First-principles data

According to PBEsol, interphase-boundary diffusion of Re along coincidence-matched Mo(110)/β-Si3N4(0001) (15:2 surface unit cells, twist angle 19.5°, in-plane strain in Si3N4 of 3.6% and 1.5%) (remark: the same calculation in r2SCAN missed its lab check; an idealized interface) has an E_m of the substitutional Re–Mo vacancy pair along [-111] of 2.98 eV, an E_m of the substitutional Re–Mo vacancy pair along [1-12] of 2.98 eV, an E_m^[-111] (Re interstitial/interstitialcy) of 4.93 eV and an E_m^[1-12] (Re interstitial/interstitialcy) of 4.54 eV.